{"formula": "Ti2Cu3Al", "sg": "P6_3/mmc", "xc": "HSE06", "average DOS within approximately ±0.4 eV of the Fermi level [states/eV per atom]": 0.403, "spin polarization P close to the Fermi level [%]": -3.06, "maximum site-projected spin moment [μB]": 1.373}
{"formula": "SnGe3Pb5C", "sg": "R3m", "xc": "SG4", "average DOS within approximately ±0.4 eV of the Fermi level [states/eV per atom]": 0.426}
{"formula": "IrIn2", "sg": "Fm-3m", "case": "neutral point defect Ir_{In}, 24-atom supercell", "xc": "optB88-vdW", "average DOS within approximately ±0.4 eV of the Fermi level [states/eV per atom]": 0.610}
{"formula": "W2P3", "sg": "C2/m", "xc": "HSE06", "average DOS within approximately ±0.4 eV of the Fermi level [states/eV per atom]": 0.245}
{"formula": "YSc2GaN", "sg": "P4/mmm", "xc": "HISS", "average DOS within approximately ±0.4 eV of the Fermi level [states/eV per atom]": 0.389}
{"formula": "Ba3Fe2ZnO9", "sg": "P-3m1", "case": "point defect K_{Ba} (site 1 of 2), 1/6 substitution", "xc": "PBEsol", "average DOS within approximately ±0.4 eV of the Fermi level [states/eV per atom]": 0.370, "spin polarization P close to the Fermi level [%]": -26.53, "total magnetic moment per cell [μB]": 13.22, "maximum site-projected spin moment [μB]": 2.274}
{"formula": "CsPd2F5", "sg": "C2/m", "xc": "r2SCAN+SOC", "average DOS within approximately ±0.4 eV of the Fermi level [states/eV per atom]": 0.493}
{"formula": "ordered CaIn0.5Ga0.5N", "sg": "P4mm", "case": "neutral point defect H_{i}, 24-atom supercell", "xc": "PBEsol", "remark": "doubtful", "average DOS within approximately ±0.4 eV of the Fermi level [states/eV per atom]": 0.099}
{"formula": "AlB2-type YB2", "sg": "P6/mmm", "case": "Gd substituting for Y, 1 in 18", "xc": "HSEsol", "average DOS within approximately ±0.4 eV of the Fermi level [states/eV per atom]": 0.250, "spin polarization P close to the Fermi level [%]": 0.00, "total magnetic moment per cell [μB]": 7.412, "maximum site-projected spin moment [μB]": 7.077}
{"formula": "Y6PtTe3S2", "sg": "C2/m", "case": "point defect Se_{Te} (site 1 of 2), 1/12 substitution", "xc": "PBEsol", "average DOS within approximately ±0.4 eV of the Fermi level [states/eV per atom]": 0.473}
{"formula": "Mg5NiRh5P", "sg": "C2/m", "case": "dopants on nearby sites", "xc": "mBEEF", "average DOS within approximately ±0.4 eV of the Fermi level [states/eV per atom]": 0.302}
{"formula": "IrCo2Cu2Al5", "sg": "C2/m", "case": "Si substituting for Al (next to 3 Al, 3 Co, 3 Cu and 2 Ir), 1 in 15", "xc": "PBEsol", "average DOS within approximately ±0.4 eV of the Fermi level [states/eV per atom]": 0.444}